At the transition-state theory on RPBE//r2SCAN+rVV10 level, the etch step CH3F(g) → CH3 (on 1 Au) + F (on 2 Au) (CH3F breaking its C-F bond) on bare Au(111) (1.16 nm² cell) (remark: not checked against measurements; a structure isn't fully relaxed) shows a log10 of the rate of crossing the barrier in s⁻¹ (from the gas at 1 Torr, per free site, 25 °C) of -39.8, a log10 of the rate of crossing the barrier in s⁻¹ (from the gas at 1 Torr, per free site, 250 °C) of -21.1 and a log10 of the rate of crossing the barrier in s⁻¹ (from the gas at 1 Torr, per free site, 600 °C) of -10.9. At the transition-state theory on rev-vdW-DF2//r2SCAN+rVV10 level, the etch step (*Ge)2(*GeH)Ge(SH) + HCl(g) → (*Ge)2GeCl(SH) + *GeH2 (HCl breaking the Ge-Ge dimer bond) on SH/H-terminated Ge(100)-(2×1), one SH and one H per dimer, with the SH groups all on one side of the row (site Ge with starting Ge–S and Ge–Ge distances of 2.26 and 2.45, 2.46, 2.50 Å, cell 1.28 nm²) (remark: r2SCAN+rVV10 missed its lab check on barriers; a lower path may exist) shows a log10 of the rate of crossing the barrier in s⁻¹ (from the gas at 1 Torr, per free site, 25 °C) of -12.8, a log10 of the rate of crossing the barrier in s⁻¹ (from the gas at 1 Torr, per free site, 250 °C) of -6.1, a log10 of the rate of crossing the barrier in s⁻¹ (from the gas at 1 Torr, per free site, 600 °C) of -2.3, a log10 of the rate constant of crossing the barrier in s⁻¹ (from the adsorbed state, 25 °C) of -7.7, a log10 of the rate constant of crossing the barrier in s⁻¹ (from the adsorbed state, 250 °C) of 1.1 and a log10 of the rate constant of crossing the barrier in s⁻¹ (from the adsorbed state, 600 °C) of 5.8. At the transition-state theory on HSE06-D3(BJ)//r2SCAN+rVV10 with a ωB97M-V cluster correction level, the etch step Cl2(g) → Cl (on the site's neighbour Ge) + Cl (on the site's own Si), with the surface's Si-Ge parted (the first reaction of Cl2 near the Si-Si back bond of (*Ge)(*GeH)(*Si)SiH) on H-terminated Si0.5Ge0.5(100)-(2×1) with one H per dimer atom (at a site with one Si that starts bonded to H at 1.49, Si at 2.36, Ge at 2.40 and Ge at 2.45 Å, 1.22 nm² cell) (remark: r2SCAN+rVV10 missed its lab check on barriers; another bond may react more easily; one random arrangement of the alloy) shows a log10 of the rate of crossing the barrier in s⁻¹ (from the gas at 1 Torr, per free site, 25 °C) of -9.4, a log10 of the rate of crossing the barrier in s⁻¹ (from the gas at 1 Torr, per free site, 250 °C) of -4.1, a log10 of the rate of crossing the barrier in s⁻¹ (from the gas at 1 Torr, per free site, 600 °C) of -1.1, a log10 of the rate constant of crossing the barrier in s⁻¹ (from the adsorbed state, 25 °C) of -2.5 and a log10 of the rate constant of crossing the barrier in s⁻¹ (from the adsorbed state, 250 °C) of 3.9. According to transition-state theory on HSE06-D3(BJ)//r2SCAN+rVV10 with a CCSD(T) cluster correction, the reaction SiH2(g) + CH3* → CH2(SiH3)* (insertion in a surface bond) at a surface Si atom on otherwise H-covered 4H-SiC(11-20) (a neighbouring C bears H, 1.07 nm² cell) (remark: not checked against measurements) has a log10 of the rate of crossing the barrier in s⁻¹ (from the gas at 1 Torr, per free site, 1100 °C) of 0.9, a log10 of the rate of crossing the barrier in s⁻¹ (from the gas at 1 Torr, per free site, 1350 °C) of 1.4 and a log10 of the rate of crossing the barrier in s⁻¹ (from the gas at 1 Torr, per free site, 1600 °C) of 1.7. According to transition-state theory on HSE06-D3(BJ)//r2SCAN+rVV10, the etch step (*O)SiF3 + Cl(g) → *O• + SiClF3(g) (Cl• breaking the last Si-O back bond, from the Si side; once the site has reacted with 2 HF) on α-cristobalite SiO2(101) with 4.9 F per nm² (1.63 nm² cell) (remark: this method missed its lab check on barriers; semilocal DFT tends to lower or remove radicals' barriers; without the halogen atom's spin-orbit coupling) has a log10 of the rate of crossing the barrier in s⁻¹ (from the gas at 1 Torr, per free site, 25 °C) of -20.7, a log10 of the rate of crossing the barrier in s⁻¹ (from the gas at 1 Torr, per free site, 250 °C) of -10.1 and a log10 of the rate of crossing the barrier in s⁻¹ (from the gas at 1 Torr, per free site, 600 °C) of -4.3. At the transition-state theory on HSE06-D3(BJ)//r2SCAN+rVV10 level, the reaction NH3(g) → NH2* + H* (dissociative adsorption) at the two atoms of one dimer (bare C and bare C) on otherwise H-covered 2×1 surface of diamond(001) (periodic surface cell, 1.01 nm²) (remark: r2SCAN+rVV10 missed its lab check on barriers) shows a log10 of the rate of crossing the barrier in s⁻¹ (from the gas at 1 Torr, per free site, 700 °C) of 0.2, a log10 of the rate of crossing the barrier in s⁻¹ (from the gas at 1 Torr, per free site, 900 °C) of 0.7 and a log10 of the rate of crossing the barrier in s⁻¹ (from the gas at 1 Torr, per free site, 1100 °C) of 1.1. At the transition-state theory on RPBE//r2SCAN+rVV10 level, the ligand transfer F* + SiBr4 → Br* + SiFBr3, which hands Br to a top Li atom (originally bonded to 5 F) on LiF(100) slab (1.18 nm^2 surface supercell) (remark: r2SCAN+rVV10 missed its lab check on barriers; the saddle may be that of another motion) shows a log10 of the rate of crossing the barrier in s⁻¹ (from the gas at 1 Torr, per free site, 150 °C) of -16.2, a log10 of the rate of crossing the barrier in s⁻¹ (from the gas at 1 Torr, per free site, 250 °C) of -13.0 and a log10 of the rate of crossing the barrier in s⁻¹ (from the gas at 1 Torr, per free site, 350 °C) of -10.8. According to transition-state theory on rev-vdW-DF2//r2SCAN+rVV10, the reaction GeH3SiH3(g) → GeH2SiH3* + H* (dissociative adsorption) at the two atoms of one dimer (bare Si and bare Si) on 2×1-reconstructed Si(001) with all other surface sites terminated by Cl (slab area 2.36 nm² per cell) (remark: r2SCAN+rVV10 missed its lab check on barriers) has a log10 of the rate of crossing the barrier in s⁻¹ (from the gas at 1 Torr, per free site, 400 °C) of 4.4, a log10 of the rate of crossing the barrier in s⁻¹ (from the gas at 1 Torr, per free site, 600 °C) of 3.8, a log10 of the rate of crossing the barrier in s⁻¹ (from the gas at 1 Torr, per free site, 800 °C) of 3.4, a log10 of the rate of crossing the barrier in s⁻¹ (from the gas at 1 Torr, per free site, 1000 °C) of 3.2, a log10 of the rate constant of crossing the barrier in s⁻¹ (from the adsorbed state, 400 °C) of 10.0 and a log10 of the rate constant of crossing the barrier in s⁻¹ (from the adsorbed state, 600 °C) of 10.5. According to transition-state theory on r2SCAN+rVV10, the ligand transfer F* + BCl3 → Cl* + BFCl2, which hands Cl to the added Zr atom (originally bonded to 6 F) on β-ZrF4(100) plus one ZrF4 formula unit (1.54 nm^2 surface supercell) (remark: this method missed its lab check on barriers) has a log10 of the rate of crossing the barrier in s⁻¹ (from the gas at 1 Torr, per free site, 150 °C) of 4.1, a log10 of the rate of crossing the barrier in s⁻¹ (from the gas at 1 Torr, per free site, 250 °C) of 3.5 and a log10 of the rate of crossing the barrier in s⁻¹ (from the gas at 1 Torr, per free site, 350 °C) of 3.1. At the transition-state theory on rev-vdW-DF2//r2SCAN+rVV10 level, the ligand transfer F* + SiHCl(CH3)2 → H* + SiFCl(CH3)2, which hands H to a top Zr atom (originally bonded to 5 F and 3 O) on fluorinated monoclinic ZrO2(-111) surface at a F coverage of 18.0 nm⁻² (1.33 nm^2 surface supercell) (remark: r2SCAN+rVV10 missed its lab check on barriers; the products lie above the transition state; the starting site has a lower form; the surface is metastable, as it has a lower form) shows a log10 of the rate of crossing the barrier in s⁻¹ (from the gas at 1 Torr, per free site, 150 °C) of -8.1, a log10 of the rate of crossing the barrier in s⁻¹ (from the gas at 1 Torr, per free site, 250 °C) of -6.7, a log10 of the rate of crossing the barrier in s⁻¹ (from the gas at 1 Torr, per free site, 350 °C) of -5.7, a log10 of the rate constant of crossing the barrier in s⁻¹ (from the adsorbed state, 150 °C) of -1.2, a log10 of the rate constant of crossing the barrier in s⁻¹ (from the adsorbed state, 250 °C) of 1.2 and a log10 of the rate constant of crossing the barrier in s⁻¹ (from the adsorbed state, 350 °C) of 2.9. At the transition-state theory on RPBE//r2SCAN+rVV10 level, the reaction Al(CH3)3(g) → Al(CH3)2* + CH3* (dissociative adsorption) at the two atoms of one dimer (bare As and bare As) on clean AlAs(001)-c(4×4)β (the dimer is the middle one of its block, 1.28 nm² cell) (remark: r2SCAN+rVV10 missed its lab check on barriers) shows a log10 of the rate of crossing the barrier in s⁻¹ (from the gas at 1 Torr, per free site, 400 °C) of -12.9, a log10 of the rate of crossing the barrier in s⁻¹ (from the gas at 1 Torr, per free site, 550 °C) of -10.3 and a log10 of the rate of crossing the barrier in s⁻¹ (from the gas at 1 Torr, per free site, 700 °C) of -8.5. At the transition-state theory on RPBE//r2SCAN+rVV10 level, the ligand transfer Cl* + Hhfac → hfac* + HCl, which hands hfac to the added Co atom (originally bonded to 4 Cl) on CoCl2(10-14) with one added CoCl2 unit (1.49 nm^2 surface supercell) (remark: r2SCAN+rVV10 missed its lab check on barriers; a higher saddle may lie on the way) shows a log10 of the rate of crossing the barrier in s⁻¹ (from the gas at 1 Torr, per free site, 150 °C) of -6.0, a log10 of the rate of crossing the barrier in s⁻¹ (from the gas at 1 Torr, per free site, 250 °C) of -5.0 and a log10 of the rate of crossing the barrier in s⁻¹ (from the gas at 1 Torr, per free site, 350 °C) of -4.3.